First-principles data

the gas-phase addition Mo((CH3)3CN)2Cl2 + H2O → Mo((CH3)3CNH)((CH3)3CN)(OH)Cl2 was studied in ωB97X-D3(BJ), where its first reactant's Hirshfeld charge on molybdenum equals 0.70 e, its internuclear distance of the reacting H–O bond in the second reactant equals 0.96 Å and its Mayer bond order in reactant 2 of the H–O bond involved in the reaction equals 1.00.